Simulation summary

At the MS2 level, the L12 Au3Li(111) surface (film thickness 4.6 Å) (remark: doubtful) shows a density of states within about 0.2 eV of the Fermi level of 0.200 states/eV per atom.